{"formula": "Ag₂O", "sg": "Pnma", "xc": "PBEsol", "mean density of states in a window of roughly ±0.4 eV centred on EF [states/eV per atom]": 0.252}
{"formula": "ZrIr2SiGe", "sg": "I4mm", "case": "-4.5% uniaxial strain along [001]", "xc": "PBEsol", "mean density of states in a window of roughly ±0.4 eV centred on EF [states/eV per atom]": 0.380, "E_strained − E_unstrained [meV atom⁻¹]": 30.63, "axial stress under uniaxial loading (tensile positive) [GPa]": -13.72}
{"formula": "V₆MnCo", "sg": "Cmmm", "case": "pressure: 7.5 GPa", "xc": "HISS", "mean density of states in a window of roughly ±0.4 eV centred on EF [states/eV per atom]": 0.621}
{"formula": "Au₁₂Pb₃Sb", "sg": "Fmm2", "xc": "r²SCAN", "mean density of states in a window of roughly ±0.4 eV centred on EF [states/eV per atom]": 0.291}
{"formula": "ScMn₆Al₂Ge₄", "sg": "P6̄m2", "case": "magnetic ordering: ferromagnetic", "xc": "WC", "mean density of states in a window of roughly ±0.4 eV centred on EF [states/eV per atom]": 0.763, "spin polarisation in the vicinity of the Fermi level [%]": 35.42, "maximum spin magnetic moment on a single atom [μB]": 1.680}
{"formula": "Sc₆AlN₇", "sg": "I4/mmm", "case": "pressure: 1.5 GPa", "xc": "N12", "mean density of states in a window of roughly ±0.4 eV centred on EF [states/eV per atom]": 0.035}
{"formula": "gamma-GeTe", "case": "pressure: 2 GPa", "xc": "LAK", "mean density of states in a window of roughly ±0.4 eV centred on EF [states/eV per atom]": 0.183}
{"formula": "Hf4Pt4BiSb3", "sg": "Fmm2", "xc": "r²SCAN+rVV10", "mean density of states in a window of roughly ±0.4 eV centred on EF [states/eV per atom]": 0.537}